Calculated properties

Sr3TaAs3O (space group Pnma) by HSE06 hybrid DFT → formation energy -1.58 eV per atom
In4Te3S2 (space group #12) by r2SCAN+rVV10 → net magnetic moment 0.00 μB per atom